glassy SiAlOx (Si:Al = 53:47) | r²SCAN (remark: a learned potential made the glass) | static dielectric constant 5.47
glassy zirconium lanthanum oxide (La/(Zr+La) = 0.22) | r2SCAN+rVV10 (remark: a learned potential made the glass) | mass per unit volume 5.747 g/cm^3 | tensile modulus 119 GPa | average coordination number of the cations 6.70 | average bond length 2.226 Å | formation energy -3.70 eV atom⁻¹
glassy Ga–Sb–Se (13 at.% Ga, 9 at.% Sb and 78 at.% Se) | r2SCAN+rVV10 (remark: a learned potential made the glass) | mass per unit volume 4.633 g/cm^3 | tensile modulus 18.6 GPa | average bond length 2.456 Å | formation energy -0.184 eV atom⁻¹
glassy Si-Y-O-N (cation ratio Si:Y = 77:23, N/(N+O) = 0.17) | r²SCAN (remark: a learned potential made the glass) | static dielectric constant 7.94
glassy Si-B-O-N (cation ratio Si:B = 62:38, N/(N+O) = 0.41) | r2SCAN with HSE06's shift (remark: a learned potential made the glass) | computed E_Tauc 5.00 eV | optical constant n at 633 nm 1.674
glassy Si-Ta-O-N (cation ratio Si:Ta = 72:28, N/(N+O) = 0.15) | r²SCAN (remark: a learned potential made the glass) | formation energy -2.584 eV atom⁻¹
glassy Sn–Ge–As–Te (14 at.% Sn, 32 at.% Ge, 11 at.% As and 43 at.% Te) | r2SCAN with HSE06's shift (remark: a learned potential made the glass; this method failed a lab check: Tauc gap, between like materials) | computed E_Tauc 0.452 eV
glassy Ge–Sb–Te–Se (14 at.% Ge, 16 at.% Sb, 63 at.% Te and 7 at.% Se) | r2SCAN with HSE06's shift (remark: a learned potential made the glass) | optical constant n at 1550 nm 4.599
glassy tantalum germanium oxide (Ge/(Ta+Ge) = 0.15) | r2SCAN with HSE06's shift (remark: a learned potential made the glass) | computed E_Tauc 4.73 eV | optical constant n at 633 nm 2.036
glassy TaBaTiNbOx (Ta:Ba:Ti:Nb = 52:19:17:12) | r2SCAN with HSE06's shift (remark: a learned potential made the glass) | computed E_Tauc 4.38 eV | optical constant n at 633 nm 2.083
glassy Ge–Te–Se–S (16 at.% Ge, 42 at.% Te, 29 at.% Se and 13 at.% S) | r2SCAN with HSE06's shift (remark: a learned potential made the glass; this method failed a lab check: Tauc gap, between like materials) | computed E_Tauc 0.854 eV
amorphous As29Si12Ge10Se49 | r2SCAN with HSE06's shift (remark: a learned potential made the glass) | optical constant n at 1550 nm 2.680
glassy HfAlSiOx (Hf:Al:Si = 74:19:7) | r2SCAN with HSE06's shift (remark: a learned potential made the glass) | computed E_Tauc 5.49 eV | optical constant n at 633 nm 2.004
glassy silicon strontium oxide (Sr/(Si+Sr) = 0.2) | r²SCAN (remark: a learned potential made the glass) | static dielectric constant 5.99
glassy Zn-In-Sn-O (cation ratio Zn:In:Sn = 56:23:21) | r²SCAN (remark: a learned potential made the glass) | static dielectric constant 14.6
glassy SiZnAlOx (Si:Zn:Al = 63:25:12) | r2SCAN with HSE06's shift (remark: a learned potential made the glass) | computed E_Tauc 4.73 eV | optical constant n at 633 nm 1.568
amorphous In56Ga29Al15 oxide | r²SCAN (remark: a learned potential made the glass) | static dielectric constant 13.4
glassy Ge–S (19 at.% Ge and 81 at.% S) | r2SCAN+rVV10 (remark: a learned potential made the glass) | mass per unit volume 2.343 g/cm^3 | tensile modulus 10.6 GPa | average CN 2.38 | average bond length 2.175 Å | formation energy -0.124 eV atom⁻¹
glassy ZnSnSiWOx (Zn:Sn:Si:W = 46:23:17:14) | r²SCAN (remark: a learned potential made the glass) | static dielectric constant 12.0
glassy Al-Hf-Si-O-N (cation ratio Al:Hf:Si = 60:28:12, N/(N+O) = 0.3) | r²SCAN (remark: a learned potential made the glass) | static dielectric constant 11.2
amorphous Ge23As18Sb18Se41 | r²SCAN (remark: a learned potential made the glass) | static dielectric constant 17.8
amorphous Fe67Si20B7Hf6 | r²SCAN (remark: a learned potential made the glass) | mass per unit volume 7.588 g/cm^3 | average CN 12.1 | average bond length 2.564 Å | formation energy -0.106 eV atom⁻¹
glassy PSiZnBaOx (P:Si:Zn:Ba = 30:27:25:18) | r2SCAN+rVV10 (remark: a learned potential made the glass) | mass per unit volume 3.657 g/cm^3 | tensile modulus 50.7 GPa | average coordination number of the cations 4.83 | average bond length 2.052 Å | formation energy -2.65 eV atom⁻¹
glassy TaSiHfZrOx (Ta:Si:Hf:Zr = 55:29:10:6) | r²SCAN (remark: a learned potential made the glass) | static dielectric constant 12.0
glassy Si-B-Al-O-N (cation ratio Si:B:Al = 77:12:11, N/(N+O) = 0.42) | r²SCAN (remark: a learned potential made the glass) | static dielectric constant 6.28
glassy hafnium silicon oxide (Hf0.53Si0.47O2) | r2SCAN+rVV10 (remark: a learned potential made the glass) | mass per unit volume 5.896 g/cm^3 | tensile modulus 102 GPa | average coordination number of the cations 5.17 | average bond length 1.926 Å | formation energy -3.32 eV atom⁻¹
glassy SnGaHfOx (Sn:Ga:Hf = 50:41:9) | r2SCAN+rVV10 (remark: a learned potential made the glass) | mass per unit volume 6.531 g/cm^3 | tensile modulus 134 GPa | average coordination number of the cations 5.55 | average bond length 2.019 Å | formation energy -2.02 eV atom⁻¹
amorphous Hf54Sr32Nb14 oxide | r2SCAN with HSE06's shift (remark: a learned potential made the glass) | computed E_Tauc 4.87 eV | optical constant n at 633 nm 1.979
glassy SiPAlOx (Si:P:Al = 65:23:12) | r²SCAN (remark: a learned potential made the glass) | static dielectric constant 4.19
amorphous Ga72Sn18Zn10 oxide | r²SCAN (remark: a learned potential made the glass) | static dielectric constant 12.5
glassy AlYHfOx (Al:Y:Hf = 59:29:12) | r²SCAN (remark: a learned potential made the glass) | static dielectric constant 12.6
glassy GeInSnZnOx (Ge:In:Sn:Zn = 30:29:29:12) | r²SCAN (remark: a learned potential made the glass) | static dielectric constant 12.3